Computed values

crystal & case & functional & remark & result \\
\hline
gaseous SnCl2(NMe2) & name: dichloro(dimethylamido)tin & binary-encounter-Bethe (BEB) theory on Hartree-Fock orbitals with an ωB97M-V threshold & this method missed its lab check; its ionization threshold is unsure & σ_max (total electron-impact ionization) 17.6 Å² \\
T-phase (P4mm) PbZr0.5Ti0.5O3 (001) layer between two grounded Cr (001) contacts & 17 cation planes thick, ending in PbO, ordered alloy, bcc Cr strained to fit the film, abrupt single-domain model, planes counted from the interface that the polarization points away from & r²SCAN+rVV10 & not checked against measurements & out-of-plane component of the cation–anion relative polar displacement for cation layer 13 0.49 Å; out-of-plane component of the cation–anion relative polar displacement for cation layer 14 0.37 Å; out-of-plane component of the cation–anion relative polar displacement for cation layer 15 0.44 Å; out-of-plane component of the cation–anion relative polar displacement for cation layer 16 0.43 Å; out-of-plane component of the cation–anion relative polar displacement for cation layer 17 0.02 Å \\